barium calcium manganese oxide BaCaMn2O6 (space group No. 123), (001) plane strained biaxially by +1.5% by PET-OMat-S (machine-learned potential) (remark: not the ground state) → strain-induced change in total energy 3.783 meV per atom, mean in-plane normal stress in the tension-positive convention 3.288 GPa
Ge5Si3 (space group No. 156), (0001) plane strained biaxially by +3% by GFN1-xTB (tight binding) → strain-induced change in total energy 18.93 meV per atom, mean in-plane normal stress in the tension-positive convention 4.035 GPa
magnesium zirconium nitride Mg4ZrN4 (space group No. 215), (001) plane strained biaxially by +0.5% by PET-OMAD-S (machine-learned potential) → strain-induced change in total energy 0.535 meV per atom, mean in-plane normal stress in the tension-positive convention 1.295 GPa
Sr3VMnO8 (space group R3m), +2% biaxial strain in the (0001) plane by PET-OMat-S (machine-learned potential) → strain-induced change in total energy 4.109 meV per atom, mean in-plane normal stress in the tension-positive convention 2.212 GPa